DFT results

wurtzite ZnO [P63mc], Li on Zn's site next to interstitial Li, charge 0 by r²SCAN (remark: such values missed their lab check, which had only other elements) -> initial-state Zn 2p binding-energy shift from the perfect crystal (mean over 4 atoms 3.1 Å from the defect's centre) 0.19 eV, initial-state Zn 2p binding-energy shift from the perfect crystal (mean over 2 atoms 3.4 Å from the defect's centre, the 3rd highest in value of 3 sorts there) -0.19 eV, initial-state Zn 2p binding-energy shift from the perfect crystal (mean over 2 atoms 3.4 Å from the defect's centre, the 2nd highest in value of 3 sorts there) -0.03 eV, initial-state Zn 2p binding-energy shift from the perfect crystal (one atom 3.4 Å from the defect's centre, the highest in value of 3 sorts there) 0.09 eV